Simulation summary

Calculations on SrCo(PO4)2 (P-1) with r2SCAN+U yield a max. atomic-sphere spin moment ms of 2.54 μB. With r²SCAN, we obtain for MoCrAs3 (C2/m) a max. atomic-sphere spin moment ms of 2.35 μB. With r²SCAN, we obtain for Na6CoSe4 (P63mc) a max. atomic-sphere spin moment ms of 2.38 μB, an average spin splitting within 1 eV below the valence band maximum of 0.005 eV, a mean spin-splitting energy over the first 1 eV of the unoccupied bands of 0.001 eV and a ΔE (lowest non-altermagnetic order minus lowest altermagnetic order) of -0.6 meV per magnetic atom. Calculations on Zr3MnRu2 (P4/mmm) with r²SCAN yield a max. atomic-sphere spin moment ms of 3.13 μB. Calculations on Cs2FeVS4 (Fddd) with r2SCAN+rVV10 yield a max. atomic-sphere spin moment ms of 3.02 μB. Calculations on NH5FeP3O10 (C2/c) with r2SCAN+U yield a max. atomic-sphere spin moment ms of 4.09 μB, an average spin splitting within 1 eV below the valence band maximum of 0.024 eV, a mean spin-splitting energy over the first 1 eV of the unoccupied bands of 0.005 eV and a ΔE (lowest non-altermagnetic order minus lowest altermagnetic order) of 1.6 meV per magnetic atom. Calculations on K3LiV2Cl9 (C2/m) with r2SCAN+U yield a max. atomic-sphere spin moment ms of 2.11 μB. With r²SCAN, we obtain for VAu5 (Cmmm) a max. atomic-sphere spin moment ms of 2.54 μB. Calculations on Ag3MgF7 (C2/m) with r²SCAN yield a max. atomic-sphere spin moment ms of 0.48 μB. With r²SCAN, we obtain for GdAgSeS (P21) a max. atomic-sphere spin moment ms of 6.96 μB and a ΔE (lowest non-altermagnetic order minus lowest altermagnetic order) of -1.3 meV per magnetic atom. Calculations on FeB2O4 (P-1) with r2SCAN+U yield a max. atomic-sphere spin moment ms of 3.48 μB. Calculations on RhPd2Pt9 (P4/mmm) with r²SCAN yield a max. atomic-sphere spin moment ms of 1.09 μB. With r2SCAN+U, we obtain for Rb2NpI5Cl (I4mm) a max. atomic-sphere spin moment ms of 2.97 μB. Calculations on CrAl3 (I4/mmm) with r²SCAN yield a max. atomic-sphere spin moment ms of 2.74 μB. Calculations on MgCr2Ir3 (P4/mmm) with r²SCAN yield a max. atomic-sphere spin moment ms of 2.49 μB. With r2SCAN+U, we obtain for MnIrO4 (P21/c) a max. atomic-sphere spin moment ms of 2.64 μB, an average spin splitting within 1 eV below the valence band maximum of 0.145 eV, a mean spin-splitting energy over the first 1 eV of the unoccupied bands of 0.10 eV, a maximum spin polarisation of the current of 71 % and a ΔE (lowest non-altermagnetic order minus lowest altermagnetic order) of 2.3 meV per magnetic atom.